First-principles data

Within non-SCC DFTB (tight binding), quartz (SiO2) [P3_221] is found to have an energy relative to the Cc phase of -6.48 meV atom⁻¹.

Within LDA (VWN), SnSSe [I2_12_12_1] (remark: doubtful: it includes the strain energy of another functional's geometry) is found to have an energy relative to the Cc phase of 0.95 meV atom⁻¹.

Within SCAN, Al2PAs [R3m] (remark: doubtful: it includes the strain energy of another functional's geometry) is found to have an energy relative to the Cc phase of 3.90 meV atom⁻¹.